First-principles data

formula, space group, functional, remark, highest Γ-point phonon frequency [cm⁻¹]
Cs3Zr2I9, P63/mmc, r²SCAN+rVV10, without LO-TO splitting, 226
BaV2O6, C2/m, r2SCAN meta-GGA, without LO-TO splitting, 998
Sb2O2(CO3), Cm, r²SCAN+rVV10, without LO-TO splitting, 1500
BaZnS2, Pnma, r²SCAN+rVV10, without LO-TO splitting, 385
skutterudite RhSb3, -, r2SCAN meta-GGA, without LO-TO splitting, 227
ZrSnO4, C2/c, r2SCAN meta-GGA, without LO-TO splitting, 728
YCuS2, Pnma, r2SCAN meta-GGA, without LO-TO splitting, 373
K2PtSe2, Immm, r²SCAN+rVV10, without LO-TO splitting, 219